Relaxed structures from a DFT study of Ag on Zr's site at the prismatic ⟨a⟩ edge dislocation in Zr (P63/mmc)

They can include metastable forms and reference structures, such as a clean host or a free molecule. Learned potentials proposed many of the starting structures, and made any amorphous part.

The defect in the dipole's cell (AgZr647), relaxed in PBEsol with the first 422 atoms held:
648
Lattice="42.8226 0 0 1.4974 33.2304 0 0 0 10.2462" pbc="T T T"
Zr 22.397 1.718 0.001
Zr 19.105 1.843 0.001
Zr 42.098 1.768 0.001
Zr 2.595 1.905 0.001
Zr 5.899 1.98 0.001
Zr 9.207 1.999 0
Zr 12.515 1.992 0
Zr 15.815 1.95 0.001
Zr 27.325 4.314 0.002
Zr 37.131 4.336 0.002
Zr 24.057 4.397 0.002
Zr 40.414 4.427 0.001
Zr 20.778 4.509 0.001
Zr 0.894 4.551 0.001
Zr 17.471 4.646 0.001
Zr 4.231 4.682 0.001
Zr 7.544 4.727 0
Zr 10.853 4.735 0
Zr 14.162 4.714 0.001
Zr 28.981 7.032 0.002
Zr 32.212 7.011 0.002
Zr 35.45 7.041 0.002
Zr 25.745 7.098 0.002
Zr 38.702 7.116 0.001
Zr 22.488 7.199 0.002
Zr 41.988 7.227 0.001
Zr 19.185 7.325 0.002
Zr 2.51 7.369 0
Zr 5.886 7.537 -0.001
Zr 15.815 7.493 0.002
Zr 9.193 7.571 0
Zr 12.492 7.559 0
Zr 27.467 9.833 0.002
Zr 30.615 9.784 0.002
Zr 33.768 9.786 0.002
Zr 36.917 9.84 0.002
Zr 24.33 9.92 0.002
Zr 40.05 9.937 0.001
Zr 21.213 10.041 0.002
Zr 43.151 10.082 0
Zr 18.153 10.219 0.001
Zr 3.355 10.304 0
Zr 6.324 10.525 0
Zr 15.158 10.459 0
Zr 9.267 10.57 -0.001
Zr 12.204 10.558 0.001
Zr 29.077 12.608 0.002
Zr 32.178 12.577 0.002
Zr 35.278 12.61 0.002
Zr 25.98 12.685 0.002
Zr 38.373 12.695 0.002
Zr 22.896 12.801 0.002
Zr 41.447 12.831 0.001
Zr 1.659 13.036 0
Zr 19.847 12.976 0.001
Zr 4.687 13.236 0
Zr 16.818 13.181 0.001
Zr 7.727 13.33 0
Zr 10.751 13.344 0
Zr 13.777 13.309 0.001
Zr 24.507 15.57 0.001
Zr 21.46 15.733 0.001
Zr 42.86 15.772 0.001
Zr 18.414 15.911 0.001
Zr 3.085 15.954 0
Zr 15.351 16.044 0
Zr 6.154 16.076 0
Zr 9.221 16.135 0
Zr 12.281 16.124 0
Zr 23.054 18.491 0.001
Zr 1.485 18.677 0.001
Zr 19.999 18.65 0.001
Zr 4.565 18.797 0
Zr 16.923 18.771 0
Zr 7.654 18.88 0
Zr 10.747 18.906 0
Zr 13.839 18.861 0
Zr 21.606 21.376 0
Zr 2.952 21.513 0.001
Zr 18.519 21.497 0
Zr 6.061 21.604 0
Zr 12.302 21.647 0
Zr 15.416 21.59 0
Zr 9.18 21.653 0
Zr 20.145 24.205 0
Zr 4.434 24.31 0.001
Zr 17.028 24.303 0
Zr 7.579 24.374 0
Zr 10.735 24.395 0
Zr 13.888 24.37 0
Zr 18.805 26.991 0
Zr 5.873 27.066 0.001
Zr 9.109 27.109 0
Zr 12.341 27.111 0
Zr 15.57 27.069 0
Zr 20.538 29.638 0
Zr 4.163 29.723 0.001
Zr 17.263 29.738 0
Zr 7.441 29.791 0
Zr 10.717 29.817 0
Zr 13.992 29.8 0
Zr 22.217 32.285 0.001
Zr 2.478 32.367 0.001
Zr 18.929 32.405 0.001
Zr 5.774 32.464 0.001
Zr 9.064 32.509 0
Zr 12.359 32.514 0
Zr 15.648 32.483 0.001
Zr 20.722 0.927 2.562
Zr 0.959 1.019 2.562
Zr 17.437 1.04 2.562
Zr 4.252 1.104 2.562
Zr 7.548 1.144 2.562
Zr 10.858 1.146 2.562
Zr 14.158 1.115 2.562
Zr 25.674 3.481 2.563
Zr 38.778 3.525 2.563
Zr 22.4 3.577 2.563
Zr 42.074 3.641 2.563
Zr 19.111 3.702 2.562
Zr 2.565 3.772 2.562
Zr 5.868 3.815 2.562
Zr 9.192 3.811 2.562
Zr 12.52 3.81 2.562
Zr 15.829 3.793 2.562
Zr 30.59 6.118 2.563
Zr 33.822 6.127 2.563
Zr 24.126 6.227 2.563
Zr 27.36 6.154 2.563
Zr 37.06 6.177 2.563
Zr 20.871 6.325 2.563
Zr 40.314 6.259 2.563
Zr 0.78 6.364 2.562
Zr 4.149 6.444 2.561
Zr 7.514 6.436 2.561
Zr 10.855 6.436 2.562
Zr 14.204 6.439 2.563
Zr 17.565 6.43 2.563
Zr 32.183 8.837 2.564
Zr 25.886 8.916 2.563
Zr 29.029 8.854 2.564
Zr 35.339 8.866 2.564
Zr 38.481 8.937 2.563
Zr 22.765 9.011 2.563
Zr 41.598 9.038 2.562
Zr 19.672 9.122 2.563
Zr 1.852 9.156 2.561
Zr 7.788 9.242 2.561
Zr 10.742 9.245 2.56
Zr 13.693 9.245 2.559
Zr 4.849 9.253 2.56
Zr 16.643 9.253 2.563
Zr 27.494 11.63 2.563
Zr 30.61 11.58 2.564
Zr 33.733 11.583 2.563
Zr 36.851 11.641 2.563
Zr 24.39 11.719 2.563
Zr 39.957 11.738 2.563
Zr 21.299 11.835 2.563
Zr 43.042 11.869 2.562
Zr 3.256 12.031 2.561
Zr 18.245 11.991 2.562
Zr 6.252 12.135 2.561
Zr 9.245 12.12 2.561
Zr 12.247 12.128 2.562
Zr 15.234 12.129 2.562
Zr 25.983 14.445 2.563
Zr 22.905 14.56 2.562
Zr 41.419 14.58 2.563
Zr 19.847 14.716 2.562
Zr 1.649 14.751 2.562
Zr 4.686 14.91 2.562
Zr 16.806 14.877 2.562
Zr 7.721 14.977 2.562
Zr 10.741 14.984 2.562
Zr 13.764 14.97 2.562
Zr 21.44 17.472 2.562
Zr 18.396 17.64 2.562
Zr 3.083 17.668 2.562
Zr 6.146 17.778 2.561
Zr 9.209 17.829 2.561
Zr 12.265 17.821 2.561
Zr 15.333 17.754 2.562
Zr 20.008 20.408 2.561
Zr 16.929 20.532 2.562
Zr 4.534 20.555 2.562
Zr 7.631 20.631 2.562
Zr 13.832 20.615 2.561
Zr 10.731 20.654 2.562
Zr 18.584 23.295 2.561
Zr 6 23.404 2.562
Zr 12.303 23.443 2.561
Zr 15.45 23.387 2.561
Zr 9.15 23.45 2.561
Zr 20.449 26.014 2.561
Zr 4.234 26.131 2.562
Zr 17.187 26.119 2.561
Zr 7.483 26.199 2.562
Zr 10.718 26.221 2.562
Zr 13.95 26.192 2.561
Zr 18.88 28.819 2.561
Zr 5.808 28.908 2.562
Zr 15.611 28.906 2.561
Zr 9.079 28.956 2.562
Zr 12.346 28.957 2.561
Zr 20.542 31.496 2.562
Zr 4.143 31.59 2.562
Zr 17.265 31.596 2.562
Zr 7.425 31.656 2.562
Zr 10.708 31.683 2.562
Zr 13.991 31.662 2.562
Zr 22.397 1.718 5.124
Zr 19.105 1.843 5.124
Zr 42.098 1.768 5.124
Zr 2.595 1.905 5.124
Zr 5.899 1.98 5.124
Zr 9.207 1.999 5.123
Zr 12.515 1.992 5.123
Zr 15.815 1.95 5.124
Zr 27.325 4.314 5.125
Zr 37.131 4.336 5.125
Zr 24.057 4.397 5.125
Zr 40.414 4.427 5.124
Zr 20.778 4.509 5.124
Zr 0.894 4.551 5.124
Zr 17.471 4.646 5.124
Zr 4.231 4.682 5.124
Zr 7.544 4.728 5.123
Zr 10.853 4.735 5.123
Zr 14.162 4.714 5.124
Zr 28.981 7.032 5.125
Zr 32.212 7.011 5.125
Zr 35.45 7.041 5.125
Zr 25.745 7.098 5.125
Zr 38.702 7.116 5.125
Zr 22.489 7.199 5.125
Zr 41.988 7.227 5.124
Zr 19.185 7.325 5.125
Zr 2.51 7.369 5.123
Zr 5.886 7.537 5.122
Zr 15.815 7.493 5.125
Zr 9.193 7.571 5.123
Zr 12.492 7.559 5.123
Zr 27.467 9.833 5.125
Zr 30.615 9.784 5.125
Zr 33.768 9.786 5.125
Zr 36.917 9.84 5.125
Zr 24.33 9.92 5.125
Zr 40.05 9.937 5.124
Zr 21.213 10.041 5.125
Zr 43.151 10.082 5.123
Zr 18.153 10.219 5.124
Zr 3.355 10.304 5.123
Zr 6.324 10.525 5.123
Zr 15.158 10.459 5.123
Zr 9.267 10.57 5.123
Zr 12.204 10.558 5.124
Zr 29.077 12.608 5.125
Zr 32.178 12.577 5.125
Zr 35.278 12.609 5.125
Zr 25.98 12.685 5.125
Zr 38.373 12.694 5.125
Zr 22.896 12.801 5.125
Zr 41.447 12.831 5.124
Zr 1.659 13.036 5.123
Zr 19.847 12.975 5.125
Zr 4.687 13.236 5.123
Zr 16.818 13.181 5.124
Zr 7.727 13.33 5.123
Zr 10.75 13.344 5.123
Zr 13.776 13.309 5.124
Zr 24.507 15.57 5.124
Zr 21.46 15.733 5.124
Zr 42.86 15.772 5.124
Zr 18.414 15.911 5.124
Zr 3.085 15.954 5.123
Zr 15.351 16.044 5.124
Zr 6.154 16.076 5.123
Zr 9.221 16.135 5.123
Zr 12.281 16.124 5.123
Zr 23.054 18.491 5.124
Zr 1.485 18.677 5.124
Zr 19.999 18.65 5.124
Zr 4.565 18.797 5.123
Zr 16.923 18.771 5.124
Zr 7.654 18.88 5.123
Zr 10.747 18.906 5.123
Zr 13.839 18.861 5.123
Zr 21.606 21.376 5.123
Zr 2.952 21.513 5.124
Zr 18.519 21.497 5.123
Zr 6.061 21.604 5.123
Zr 12.302 21.647 5.123
Zr 15.416 21.59 5.123
Zr 9.18 21.653 5.123
Zr 20.145 24.205 5.123
Zr 4.434 24.31 5.124
Zr 17.028 24.303 5.123
Zr 7.579 24.374 5.123
Zr 10.735 24.395 5.123
Zr 13.888 24.37 5.123
Zr 18.805 26.991 5.123
Zr 5.873 27.066 5.124
Zr 9.109 27.109 5.123
Zr 12.341 27.111 5.123
Zr 15.57 27.069 5.123
Zr 20.538 29.638 5.123
Zr 4.163 29.723 5.124
Zr 17.263 29.738 5.123
Zr 7.441 29.791 5.123
Zr 10.717 29.817 5.123
Zr 13.992 29.8 5.123
Zr 22.217 32.285 5.124
Zr 2.478 32.367 5.124
Zr 18.929 32.405 5.124
Zr 5.774 32.464 5.124
Zr 9.064 32.509 5.124
Zr 12.359 32.514 5.123
Zr 15.648 32.483 5.124
Zr 20.722 0.927 7.685
Zr 0.959 1.019 7.685
Zr 17.437 1.04 7.685
Zr 4.252 1.104 7.685
Zr 7.547 1.144 7.685
Zr 10.857 1.146 7.685
Zr 14.158 1.115 7.685
Zr 25.674 3.481 7.686
Zr 38.778 3.526 7.686
Zr 22.4 3.577 7.686
Zr 42.074 3.641 7.686
Zr 19.111 3.702 7.685
Zr 2.565 3.772 7.686
Zr 5.868 3.815 7.685
Zr 9.192 3.811 7.685
Zr 12.52 3.81 7.685
Zr 15.829 3.793 7.685
Zr 30.59 6.118 7.686
Zr 33.822 6.127 7.686
Zr 24.126 6.227 7.686
Zr 27.36 6.154 7.686
Zr 37.06 6.177 7.686
Zr 20.871 6.325 7.686
Zr 40.314 6.259 7.686
Zr 0.78 6.364 7.685
Zr 4.149 6.444 7.684
Zr 7.513 6.436 7.684
Zr 10.855 6.436 7.685
Zr 14.203 6.439 7.686
Zr 17.565 6.43 7.686
Zr 32.183 8.837 7.687
Zr 25.886 8.916 7.686
Zr 29.029 8.854 7.687
Zr 35.339 8.866 7.687
Zr 38.481 8.937 7.686
Zr 22.765 9.011 7.686
Zr 41.598 9.038 7.685
Zr 19.672 9.122 7.686
Zr 1.852 9.156 7.684
Zr 7.788 9.242 7.684
Zr 10.742 9.245 7.683
Zr 13.693 9.245 7.682
Zr 4.849 9.253 7.683
Zr 16.643 9.253 7.686
Zr 27.495 11.63 7.686
Zr 30.61 11.58 7.687
Zr 33.733 11.583 7.687
Zr 36.851 11.641 7.686
Zr 24.39 11.719 7.686
Zr 39.957 11.738 7.686
Zr 21.299 11.835 7.686
Zr 43.042 11.869 7.685
Zr 3.256 12.031 7.684
Zr 18.245 11.991 7.685
Zr 6.252 12.135 7.684
Zr 9.245 12.12 7.684
Zr 12.247 12.129 7.685
Zr 15.234 12.129 7.685
Zr 25.983 14.445 7.686
Zr 22.905 14.56 7.686
Zr 41.419 14.58 7.686
Zr 19.847 14.716 7.685
Zr 1.649 14.751 7.685
Zr 4.686 14.91 7.685
Zr 16.806 14.877 7.685
Zr 7.721 14.977 7.685
Zr 10.741 14.984 7.685
Zr 13.764 14.969 7.685
Zr 21.44 17.472 7.685
Zr 18.396 17.64 7.685
Zr 3.083 17.668 7.685
Zr 6.146 17.778 7.684
Zr 9.209 17.829 7.684
Zr 12.265 17.821 7.684
Zr 15.333 17.754 7.685
Zr 20.008 20.408 7.684
Zr 16.929 20.532 7.684
Zr 4.534 20.555 7.685
Zr 7.631 20.631 7.685
Zr 13.832 20.615 7.684
Zr 10.731 20.654 7.685
Zr 18.584 23.295 7.684
Zr 6 23.404 7.685
Zr 12.303 23.443 7.684
Zr 15.45 23.387 7.684
Zr 9.15 23.45 7.684
Zr 20.449 26.014 7.684
Zr 4.234 26.131 7.685
Zr 17.187 26.119 7.684
Zr 7.483 26.199 7.685
Zr 10.719 26.221 7.684
Zr 13.95 26.192 7.684
Zr 18.88 28.819 7.685
Zr 5.808 28.908 7.685
Zr 15.611 28.906 7.684
Zr 9.079 28.956 7.684
Zr 12.346 28.957 7.685
Zr 20.542 31.496 7.685
Zr 4.143 31.59 7.685
Zr 17.265 31.596 7.685
Zr 7.425 31.656 7.685
Zr 10.708 31.683 7.685
Zr 13.991 31.662 7.685
Zr 25.673 1.62 0.002
Zr 28.946 1.565 0.002
Zr 35.517 1.586 0.002
Zr 38.799 1.659 0.002
Zr 30.588 4.272 0.002
Zr 33.858 4.281 0.001
Zr 30.642 15.411 0.003
Zr 33.694 15.406 0.001
Zr 27.571 15.46 0.001
Zr 36.753 15.476 0.003
Zr 39.819 15.587 0.002
Zr 29.131 18.245 0.002
Zr 26.094 18.334 0
Zr 32.167 18.26 0.002
Zr 35.162 18.277 0.003
Zr 38.213 18.338 0.003
Zr 41.248 18.513 0
Zr 27.663 21.095 0.001
Zr 24.656 21.219 0
Zr 33.648 21.194 0.041
Zr 39.633 21.233 -0.001
Zr 42.682 21.391 0.002
Zr 26.256 23.975 0.003
Zr 29.203 23.975 0.014
Zr 38.012 23.979 0.012
Zr 23.234 24.093 0.002
Zr 41.035 24.101 0
Zr 1.306 24.212 0.003
Zr 28.781 26.776 0.004
Zr 32.134 26.792 0.046
Zr 35.423 26.822 0.02
Zr 38.781 26.779 0.005
Zr 22.068 26.892 0.001
Zr 42.159 26.885 0.002
Zr 2.622 26.988 0.001
Zr 27.13 29.417 0.008
Zr 30.444 29.414 0.006
Zr 37.071 29.425 0.007
Zr 23.834 29.508 0.002
Zr 40.368 29.464 0.006
Zr 43.691 29.611 0.002
Zr 28.788 32.103 0
Zr 32.086 32.093 0.002
Zr 35.396 32.102 0
Zr 38.691 32.141 0
Zr 25.508 32.17 0.003
Zr 41.98 32.227 0.003
Zr 27.297 0.735 2.562
Zr 30.588 0.723 2.562
Zr 33.873 0.735 2.563
Zr 24.013 0.808 2.562
Zr 37.166 0.781 2.563
Zr 40.463 0.882 2.563
Zr 28.943 3.427 2.563
Zr 32.221 3.419 2.563
Zr 35.498 3.451 2.563
Zr 32.161 14.324 2.564
Zr 29.07 14.364 2.563
Zr 35.253 14.362 2.564
Zr 38.339 14.459 2.564
Zr 30.628 17.11 2.563
Zr 33.682 17.093 2.563
Zr 27.554 17.168 2.562
Zr 36.741 17.188 2.563
Zr 24.487 17.297 2.562
Zr 39.813 17.305 2.563
Zr 42.859 17.497 2.562
Zr 29.126 19.904 2.562
Zr 32.16 19.899 2.562
Zr 35.153 19.93 2.563
Zr 26.084 20.022 2.562
Zr 38.206 20.025 2.564
Zr 23.056 20.227 2.561
Zr 41.228 20.238 2.563
Zr 1.45 20.432 2.563
Zr 30.684 22.596 2.562
Zr 27.742 22.747 2.562
Zr 36.529 22.667 2.563
Zr 33.582 22.868 2.563
Zr 24.753 22.981 2.561
Zr 39.504 22.976 2.563
Zr 21.698 23.169 2.561
Zr 42.558 23.182 2.563
Zr 2.857 23.314 2.563
Zr 30.478 25.587 2.562
Zr 37.05 25.645 2.563
Zr 27.144 25.723 2.561
Ag 33.793 25.792 2.562
Zr 23.77 25.889 2.561
Zr 40.433 25.895 2.564
Zr 43.776 26.027 2.563
Zr 28.835 28.492 2.562
Zr 32.149 28.52 2.563
Zr 35.368 28.539 2.562
Zr 38.679 28.548 2.563
Zr 25.486 28.568 2.562
Zr 22.164 28.705 2.562
Zr 42.047 28.706 2.563
Zr 2.528 28.823 2.562
Zr 30.445 31.233 2.563
Zr 33.742 31.236 2.562
Zr 27.145 31.263 2.563
Zr 37.038 31.265 2.562
Zr 40.337 31.339 2.562
Zr 23.841 31.369 2.562
Zr 43.668 31.484 2.562
Zr 25.673 1.62 5.123
Zr 28.945 1.565 5.124
Zr 32.231 1.555 5.128
Zr 35.517 1.586 5.124
Zr 38.799 1.659 5.124
Zr 30.588 4.272 5.125
Zr 33.858 4.281 5.125
Zr 30.642 15.411 5.124
Zr 33.694 15.406 5.126
Zr 27.571 15.461 5.125
Zr 36.753 15.476 5.124
Zr 39.819 15.587 5.125
Zr 29.132 18.245 5.123
Zr 26.094 18.334 5.125
Zr 32.167 18.26 5.123
Zr 35.162 18.276 5.123
Zr 38.213 18.338 5.123
Zr 41.249 18.513 5.125
Zr 27.663 21.095 5.124
Zr 30.646 21.076 5.135
Zr 36.637 21.089 5.135
Zr 24.656 21.22 5.124
Zr 33.647 21.194 5.085
Zr 39.633 21.233 5.128
Zr 42.682 21.39 5.125
Zr 26.256 23.974 5.121
Zr 29.203 23.974 5.115
Zr 38.011 23.979 5.114
Zr 23.234 24.093 5.122
Zr 41.035 24.101 5.127
Zr 1.306 24.212 5.123
Zr 25.392 26.791 5.125
Zr 28.782 26.776 5.119
Zr 32.135 26.793 5.079
Zr 35.424 26.821 5.104
Zr 38.782 26.779 5.122
Zr 22.068 26.891 5.122
Zr 42.159 26.885 5.124
Zr 2.622 26.988 5.124
Zr 27.13 29.416 5.117
Zr 30.444 29.414 5.12
Zr 37.071 29.425 5.118
Zr 23.834 29.508 5.122
Zr 40.368 29.464 5.119
Zr 43.691 29.611 5.124
Zr 28.789 32.103 5.126
Zr 32.086 32.093 5.124
Zr 35.395 32.102 5.126
Zr 38.691 32.141 5.125
Zr 25.508 32.17 5.122
Zr 41.98 32.227 5.123
Zr 32.11 23.984 5.184
Zr 35.098 24.017 5.162
Zr 33.754 29.42 5.15
Zr 27.288 0.737 7.686
Zr 30.575 0.719 7.686
Zr 33.881 0.734 7.686
Zr 24.01 0.81 7.685
Zr 37.172 0.782 7.686
Zr 40.465 0.883 7.686
Zr 28.942 3.427 7.686
Zr 32.219 3.419 7.686
Zr 35.498 3.451 7.686
Zr 32.16 14.323 7.687
Zr 29.071 14.362 7.686
Zr 35.255 14.361 7.687
Zr 38.339 14.456 7.687
Zr 30.626 17.105 7.686
Zr 33.681 17.102 7.686
Zr 27.555 17.17 7.686
Zr 36.742 17.18 7.686
Zr 24.487 17.297 7.685
Zr 39.813 17.305 7.686
Zr 42.86 17.495 7.685
Zr 29.125 19.906 7.685
Zr 32.162 19.882 7.686
Zr 35.153 19.911 7.686
Zr 26.082 20.025 7.685
Zr 38.205 20.018 7.686
Zr 23.054 20.229 7.684
Zr 41.234 20.238 7.686
Zr 1.453 20.432 7.686
Zr 30.676 22.646 7.686
Zr 27.728 22.749 7.686
Zr 33.607 22.702 7.686
Zr 36.549 22.719 7.687
Zr 24.749 22.987 7.685
Zr 39.524 22.983 7.687
Zr 21.697 23.168 7.684
Zr 42.568 23.183 7.686
Zr 2.86 23.315 7.686
Zr 27.137 25.725 7.684
Zr 30.48 25.668 7.686
Zr 33.761 25.743 7.687
Zr 37.018 25.706 7.686
Zr 23.762 25.889 7.684
Zr 40.447 25.899 7.687
Zr 43.778 26.027 7.686
Zr 28.777 28.511 7.686
Zr 32.065 28.48 7.686
Zr 35.43 28.521 7.685
Zr 25.471 28.576 7.685
Zr 38.717 28.563 7.686
Zr 22.162 28.705 7.685
Zr 42.054 28.708 7.686
Zr 2.529 28.824 7.685
Zr 30.427 31.231 7.686
Zr 27.125 31.266 7.685
Zr 33.734 31.251 7.686
Zr 37.051 31.265 7.686
Zr 40.351 31.342 7.685
Zr 23.833 31.372 7.685
Zr 43.672 31.487 7.685
Zr 32.231 1.555 10.244
Zr 30.646 21.075 10.237
Zr 36.638 21.089 10.238
Zr 32.11 23.984 10.193
Zr 35.099 24.018 10.215
Zr 25.392 26.791 10.244
Zr 33.755 29.42 10.221
